- Σ5 (210)[001] symmetric tilt grain boundary in bcc W: r2SCAN + Landauer transport (remark: this method missed its lab check; may not be converged) specific resistance 1.41 fΩ m², mean electron reflectivity 54.6 %, areal Landauer conductance 0.3872 ×10¹⁵ S/m²
- Ge–N bond scission by HCl(aq) in the Ge(OH)3-NHGe(OH)3 cluster model of an oxidized Ge nitride surface, associative mechanism, 3 additional explicit waters, preformed etchant complex at 1 mol/L: PBE0-D3(BJ)/SMD//B3LYP-D4 (remark: this method missed its lab check; the change with temperature is unreliable) log10 k (Eyring, per bond, k in s⁻¹, 80 °C, 1 M preassociated etchant) 8.1
- near-interface oxygen vacancy in a-Al2O3/a-In3GaZn2O8, with the Fermi level at the a-In3GaZn2O8 VBM and O2 molecules as reference state, 0.4 Å into a-Al2O3 from interface 1, 3 aluminum neighbors: r2SCAN (remark: one site in one model; not converged with the cell's size; a lower structure may be missing; not checked against measurements) E_form(q = +2) 0.19 eV
- w-Al0.67Sc0.33N:La with La at 8.33% of cation sites, (0001) film, ε_xx = ε_yy = 0%, single SQS cell (Al28Sc16La4N48): PBEsol (remark: the same calculation in r2SCAN+rVV10 missed its lab check) kt² 18.9 %
- hydroxylated alpha-phase Al2O3 (0001) with 15.3 × 10¹⁴ bridging OH groups per cm², adsorbed product of the step O-H* + AlMe2Cl → O-AlMeCl* + CH4, at a coverage of 0.73/nm²: r2SCAN on r2SCAN+rVV10 geometries (remark: the product may have lower forms) vacuum-level shift upon adsorption (vs. the adsorbate-free surface) 1.15 eV
- clean CoSi2(111) surface with Si–Co–Si trilayer termination, O atom (in C4CoO4; bonded to C; O-C 1.18 Å) of reacted Co2(CO)8 (split into 2 × C4CoO4 (on Co and Si)), at a coverage of 0.91/nm²: RPBE ΔSCF on r2SCAN+rVV10 geometries (remark: not checked against measurements; other products may be lower) chemical shift ΔE_b of the O 1s photoelectron line against its mean position for the different C-bonded O atoms in Co2(CO)8 vapour, on adding the substrate's work function before adsorption -3.53 eV
- Cu(111) surface carrying 1.5 adsorbed nitrogen atoms per nm², with no termination before adsorption, 0.66 nm² slab cell: r2SCAN+rVV10 initial-state mean Bader charge of the surface copper atoms that go on to bond 1 added N -0.03 e, avg. Bader partial charge, surface Cu carrying 1 added N, after modification 0.24 e, mean Cu–Cu back-bond length before modification, for back bonds that stay intact, surface Cu bonded to 1 of the added N 2.513 Å, mean bond distance from surface Cu carrying 1 added N to its back-bonded Cu neighbors, intact bonds, after modification 2.559 Å
- a-SiO2 (4.1 OH/nm²), C atom (in C4H8O; bonded to 2 H and 2 C; C-C 1.52 Å) of reacted butanal (inserted into a surface Si-O bond), at a coverage of 0.69/nm²: r2SCAN ΔSCF on r2SCAN+rVV10 geometries (remark: its lab check passed, but had no case like this; one small patch, and a learned potential made the glass; the surface is metastable, as it has a lower form; other products may be lower) C 1s BE (vs. E_vac of the adsorbate-free surface, one-point calibration to experiment) 290.20 eV
- Si–Ge bond cleavage in Si(GeH3)(OH)2-GeH3 (a cluster model of SiGe) by F⁻ in aqueous solution, 1 M etchant, 3 more waters treated explicitly, associative channel: PBE0-D3(BJ)/SMD//B3LYP-D4 (remark: this method missed its lab check; the change with temperature is unreliable; ωB97M-V's barriers for Ge and SiGe are far above those from measured etch rates) log₁₀(k_TST/s⁻¹) per bond (80 °C, [etchant] = 1 M) 4.2
- bare (100) face of TiN, reaction [C2H3O2]* + MoF6 → F* + [C2H3O2]MoF5* at a full inhibitor layer of acetic acid (bound by AcOH → C2H3O2* + ½ H2; 5.6 per nm²), less one molecule per cell,, lateral cell area 1.78 nm², under 10 Pa of gas: transition-state theory on optB88-vdW//r2SCAN+rVV10 (remark: not checked against measurements; other bonds change too; with estimated vibrations) log10(k_rev/s⁻¹) at 400 °C 11.0
- an isolated pair of neutral Be and Zr atoms, lowest electronic state found, spin-unrestricted: scalar-relativistic r2SCAN net number of unpaired spins at a separation of 0.1 Å 4, net number of unpaired spins at a separation of 0.125 Å 2, net number of unpaired spins at a separation of 0.15 Å 2, net number of unpaired spins at a separation of 0.25 Å 2, net number of unpaired spins at a separation of 0.3 Å 2, net number of unpaired spins at a separation of 0.35 Å 2
- gas-phase dissociation Cr(acac)2 → Cr(acac) + acac, acac: acetylacetonato: ωB97M-V//ωB97X-D3(BJ) (remark: not checked against measurements) BDE at 0 K 5.38 eV
- beta-Si3N4 (#176), complex formed by a N-site vacancy and a Si-on-N antisite defect, on N bonded to 3 Si at 1.73 Å on average and N bonded to 3 Si at 1.74 Å on average, magnetization 1 μB per cell at charge +3 and 0 μB per cell at charge +2: HSE06 (remark: the pair isn't bound at some charges; such values missed their lab check) reorganization energy in charge state +3, from the optimized geometry of charge state +2 0.64 eV, S (q = +3, from the q = +2 geometry) 10, effective vibrational quantum ħΩ at charge +3 along the generalized coordinate Q between charge states +3 and +2 49 meV, reorganization energy in charge state +2, from the optimized geometry of charge state +3 0.70 eV, S (q = +2, from the q = +3 geometry) 11, effective vibrational quantum ħΩ at charge +2 along the generalized coordinate Q between charge states +3 and +2 53 meV
- amorphous Ga2O3, O atom (bonded to 3 Ga; 3.81 Å from the defect) at interstitial H (charge -1; as a hydroxyl; nearest metals Ga at 2.4 Å, Ga at 2.4 Å, Ga at 2.5 Å, Ga at 2.8 Å and Ga at 3.2 Å): r2SCAN (remark: not checked against measurements; a learned potential made the glass; metals trap two of the electrons, and in HSE06 such forms are almost never as stable as charge +1; includes a lasting rearrangement of the glass; without the cell's charged background, about 0.2 eV higher per unit of positive charge; with the core hole its sign may differ) O 1s XPS binding energy shift (initial-state approximation) referenced to the mean of all O sites in the defect-free film 0.41 eV, initial-state ΔBE(O 1s) vs. the same atom without the defect -0.19 eV
- elementary step CH3CH2C(C)(O)CHCC* + * → CH3CH2C(C)O* + CHCC* on Ru(10-15): r2SCAN+rVV10//rev-vdW-DF2 (remark: the same calculation in rev-vdW-DF2 missed its lab check) E_TS − E_IS, with the adsorbed reactant as initial state 0.95 eV
- amorphous indium gallium zinc oxide with an atomic ratio of In:Ga:Zn = 1:1:4, O atom (bonded to 1 In and 3 Zn at 1.94 to 2.20 Å) (the higher in coupling of 2 such), sample 1, generated by quenching, no defect introduced: LAK on r2SCAN geometries (remark: such values missed their lab check; a learned potential made the glass) ¹⁷O QCC (C_Q) 2.47 MHz
- S substituting for Si at the coincidence interface of tetragonal MoSi2(110) with β-Si3N4(0001), one solute atom per 0.53 nm², matched at 3:1 surface cells, rotated by 29.9°, Si3N4 strained by 3.1% and 2.8%: PBEsol (remark: the same calculation in r2SCAN missed its lab check; an idealized interface, with no sites tried inside the Si3N4; the fracture surfaces are metastable) Rice-Wang change in work of separation per solute atom, solute on the MoSi2 fracture surface (negative if embrittling) 0.35 eV
- β1-Cu3Al (Fm-3m): LAK (remark: not checked against measurements; the lattice has imaginary phonons at 295 K in one or more functionals) areal ballistic conductance for transport normal to the (001) plane 1.03 ×10¹⁵ S/m², areal ballistic conductance for transport normal to the (110) plane 1.02 ×10¹⁵ S/m², areal ballistic conductance for transport normal to the (111) plane 1.08 ×10¹⁵ S/m², ballistic conductance per area, mean over all planes 1.04 ×10¹⁵ S/m²
- w-AlN:In with In at 33.3% of cation sites, film orientation (0001), +3% biaxial strain, single quasi-random Al32In16N48 supercell, lowest unconstrained path located for switching 48 formula units: r2SCAN (remark: not checked against measurements) ferroelectric switching barrier 79.1 meV per formula unit
- rutile TiO2 with 1 Bi for Ti and 1 F for O in 8 formula units, lowest arrangement found, stress-free, space group Cm: r2SCAN+rVV10 (remark: not checked against measurements) oxygen character of the valence-band-edge states 0.59, bismuth character of the valence-band-edge states 0.25, titanium character of the valence-band-edge states 0.15, Ti contribution to the conduction band minimum 0.95
- gas-phase reaction TiHBr3 → TiBr2 + HBr: transition-state theory on ωB97M-V//PBE0-D3(BJ) (remark: not checked against measurements; the functionals disagree widely; spin-contaminated; the products need a change of spin) log10 k∞ (s⁻¹) at 200 °C -6.5, log10 k∞ (s⁻¹) at 300 °C -2.8, log10 k∞ (s⁻¹) at 400 °C -0.3
- 4H-SiC, complex formed by interstitial H and N at the C position, polytype 4H, quasicubic (k) C lattice site, defect charge +1, total spin 1/2, point group ≈ Cs: r2SCAN on HSE06 geometries (remark: this charge is never the stable one) summed spin population Σρ(C) 0.37 electrons, summed spin population Σρ(H) 0.44 electrons, summed spin population Σρ(N) 0.02 electrons, summed spin population Σρ(Si) 0.17 electrons
- F-for-O substitution in amorphous In-Zn oxide with 1 In to every 2 Zn, at the oxygen site bound to zinc at 1.95 and 2.03 Å and to indium at 2.12 and 2.51 Å prior to defect formation: HSE06 (relaxed in HSE06) (remark: a learned potential made the glass; not checked against measurements; one site in one model) incorporation energy of ½F2 into the O vacancy (initial charge 0, final charge +1, Fermi energy at the CBM, negative if exothermic) -4.51 eV, incorporation energy of ½F2 into the O vacancy (initial charge +2, final charge +1, Fermi energy at the CBM, negative if exothermic) -4.22 eV
- 2H-WS2 (#194), Mg at the W position: r2SCAN+rVV10 with HSE06 band edges ZPL for capture of a valence-band hole (initial charge state -2) 0.95 eV, structural relaxation energy after a defect of charge -2 captures a hole 0.04 eV, emission linewidth at 300 K for hole capture by the -2 charge state 0.11 eV
- InGaZnO4 (P2/m), Al on Ga's site next to a vacancy of Ga, Ga and Zn ordered in rows, charge -2, spin 1/2, about Cs symmetry, nucleus: Zn with 5 O at 1.99 to 2.08 Å, 2.08 Å from the atom with the most spin, mean of 2 alike: r2SCAN on HSE06 geometries spin-up minus spin-down electron count in the atom's Voronoi cell -0.001 electrons
- splitting of the silicon–chlorine bond of Si(SiH3)3–Cl (a cluster mimicking silicon etched with a halogen) by solvent water with assistance from HF, 1 M etchant, 3 more waters treated explicitly, associative channel: DLPNO-CCSD(T)/CBS//B3LYP-D4 plus ωB97M-V/SMD solvation (remark: this method missed its lab check) Gibbs free energy of the reactant complex relative to the separated reactants at 25 °C 34.8 kJ mol⁻¹, ΔG(INT) vs. separated reactants (adduct, 25 °C) 40.5 kJ mol⁻¹, Gibbs energy of the Si–Cl cleavage/H-transfer transition state TS2 at 25 °C relative to the reactants at infinite separation 47.9 kJ mol⁻¹, G(product complex) − G(separated reactants) at 25 °C 32.8 kJ mol⁻¹
- the gas-phase dissociative ionization e⁻ + SiH2(OMe2) → SiH(OMe2) + H⁺ + 2 e⁻: CCSD(T)//ωB97X-D3(BJ) (remark: not checked against measurements) E_th (thermochemical, 0 K) 16.91 eV
- hexagonal NbSi2 (#180), free-standing 0.44 nm thick (0001) film, thickness of 2 atomic planes: RPBE on rescaled r2SCAN geometries (remark: not checked against measurements) E − E_bulk per atom at 0 K 0.825 eV atom⁻¹, effective surface energy γ_eff at 0 K (excess energy per nominal area) 1.95 J/m2
- isolated neutral N–Y atom pair, lowest-energy electronic solution found: scalar-relativistic r2SCAN HOMO level at 1 Å separation -2.75 eV, HOMO level at 1.1 Å separation -2.89 eV, HOMO level at 1.2 Å separation -3.06 eV, HOMO level at 1.3 Å separation -3.22 eV, HOMO level at 1.4 Å separation -3.33 eV, HOMO level at 1.5 Å separation -3.38 eV
- cubic AlNi (#221), randomly placed interstitial O atoms, 2.8 defects per 100 lattice sites: PBEsol (remark: not fully relaxed) Fermi-level DOS per atom 0.39 states/(eV atom)
- activated complex in the gas-phase protolytic reaction between MoF5 and HCl that yields MoClF4 and HF, reaction path with 2S+1 = 2: ωB97X-D3(BJ) absolute frequency of the imaginary mode 668 cm⁻¹, net Hirshfeld charge on the first reactant moiety -0.03 e, spin density summed over the first reactant's atoms 0.98
- dissociative ionization of gaseous FeI(CO)3 to FeI(CO)2⁺ + CO + 2e⁻ by electron impact: PBE0-D3(BJ)//ωB97X-D3(BJ) (remark: not checked against measurements; a ground state's spin is unsure) E_th (thermochemical, 0 K) 8.73 eV